First-principles data

Calculations on In2SnGeTe4 in P2/m with GGA-PBEsol yield a D(E) averaged from about 0.4 eV below to about 0.4 eV above EF of 0.405 states/eV per atom, a Hill-averaged shear modulus GH of 15.97 GPa, a VRH Young's modulus of 43.23 GPa and a Poisson's ratio (Voigt–Reuss–Hill average) of 0.353.
Calculations on W3Li4Na2O12 in P-1, #2 with r2SCAN meta-GGA yield an average high-frequency dielectric constant of 2.531 and a direction-averaged n(0) of 1.591.
Calculations on the (110) surface of Ag2CaSr in P4/mmm, #123 (thickness t = 5.3 Å) with r2SCAN meta-GGA yield a mean NN distance of 3.013 Å, a vertical distance between the film's topmost and bottommost nuclei of 3.044 Å and a smallest interatomic separation of 2.945 Å.
With GGA-PBEsol, we obtain for a neutral H interstitial in HfTi2C2N in I4mm (30-atom cell, from the pure elements) a ΔEf of 0.96 eV.
With BEEF-vdW, we obtain for substitutional Bi on the Ti site (Bi_Ti) in titanium trisulfide (TiS3) in P2_1/m, #11 (1-in-8 replacement) a computed width of the largest electronic gap close to EF of 0.424 eV and a computed energy separation between the highest filled and lowest empty states of 0.000 eV. As measured, undoped TiS3 (P21/m) has a band gap of 1.3 eV.
Calculations on a neutral B vacancy in Ga4BAs5 in R3m (40-atom cell, from the pure elements) with r2SCAN meta-GGA (remark: doubtful) yield a ΔEf of 0.57 eV.
With optB88-vdW, we obtain for substitutional Cr on the Si site (Cr_Si) (site 1 of 2) in diplatinum silicide (Pt2Si) in P31m, #157 (1-in-9 replacement) (remark: doubtful: it includes the strain energy of another functional's geometry) a substitutional energy of 2.21 eV.
Calculations on the (11-20) surface of GaIn4As3Sb2 in R3m, #160 (thickness t = 8.7 Å) with HSE12+SOC yield an electron affinity (EA) of 3.72 eV.
With r2SCAN meta-GGA, we obtain for the (001) surface of lutetium(III) telluride (Lu2Te3) in Fddd, #70 (thickness t = 12.6 Å) an IP of 5.25 eV.
With r2SCAN meta-GGA, we obtain for AlGaRh2Mn2Ti2 in P-4m2, #115 (remark: doubtful) a unit cell dimension a of 4.263 Å and a length of lattice vector c of 5.942 Å.
With r2SCAN+rVV10, we obtain for Zn6Cd2S5Se3 in P3m1, #156 a computed width of the largest electronic gap close to EF of 1.328 eV and a computed energy separation between the highest filled and lowest empty states of 1.328 eV.
Calculations on BiPdMg2 in P4/mmm, #123 with r2SCAN meta-GGA yield a D(E) averaged from about 0.4 eV below to about 0.4 eV above EF of 0.336 states/eV per atom.
With rVV10, we obtain for a neutral H interstitial in W2TiMoS8 in Pmm2 (24-atom cell, from the pure elements) a ΔEf of -0.03 eV.
Calculations on the (100) surface of TiRh5 in Cmmm (3.8 Å film) with r2SCAN meta-GGA yield a mean NN distance of 2.506 Å, a vertical distance between the film's topmost and bottommost nuclei of 1.955 Å and a smallest interatomic separation of 2.463 Å.
With PET-OMAD-S (machine-learned potential), we obtain for substitutional Si on the Ga site (Si_Ga) (4-fold site) in Al4Ga3AgCa2 in C222, #21 (1-in-9 replacement) a substitutional energy of 0.32 eV.
Calculations on substitutional Bi on the Sn site (Bi_Sn) (next to 1 Ge and 3 Sn) in Sn5Ge4Si3 in Cm, #8 (1-in-15 replacement) with GGA-PBEsol yield a D(E) averaged from about 0.4 eV below to about 0.4 eV above EF of 0.233 states/eV per atom.
With optB88-vdW, we obtain for substitutional Ag on the Ni site (Ag_Ni) (site 2 of 4) in Ni7Fe5Mn2 in P4/mmm, #123 (dopant: Ag, 14.3%) a D(E) averaged from about 0.4 eV below to about 0.4 eV above EF of 1.027 states/eV per atom, a spin polarization near the Fermi level of -3.99 % and a maximum site-projected spin moment of 2.597 μ_B.
With PBEsol+U, we obtain for substitutional N on the O site (N_O) in U4Te3O4 in I4/mmm, #139 (dopant: N, 25%) a D(E) averaged from about 0.4 eV below to about 0.4 eV above EF of 0.231 states/eV per atom, a spin polarization near the Fermi level of 66.98 %, a total magnetic moment per cell of 9.076 μ_B and a maximum site-projected spin moment of 2.127 μ_B.
Calculations on Cd2HgZnS4 in I-42m with HSE06 hybrid DFT yield a computed bandgap energy of 1.83 eV.
With N12, we obtain for a neutral Au-on-Ni antisite in HfNi4Au in F-43m (24-atom cell) a D(E) averaged from about 0.4 eV below to about 0.4 eV above EF of 0.648 states/eV per atom.
With r2SCAN+D3(BJ)-ATM, we obtain for substitutional Cl on the S site (Cl_S) in a sheet of MoSSe (1-in-12 replacement) (remark: doubtful) a substitutional energy of 1.06 eV.
With HSE06 hybrid DFT, we obtain for the (010) surface of Ga2SSeTe in Cm (3.9 Å film) an electron affinity (EA) of 3.18 eV.
Calculations on Pt2ZrHf2Se10 in Cm, #8 with HSE06+D3 yield an average distance from Hf to its 6 nearest neighbors of 2.654 Å and an average distance from Zr to its 6 nearest neighbors of 2.674 Å.
Calculations on substitutional Si on the C site (Si_C) in Nb3TiCN3 in Pm-3m, #221 (1-in-4 replacement) with r2SCAN+SOC (remark: doubtful: it includes the strain energy of another functional's geometry) yield a substitutional energy of 4.33 eV.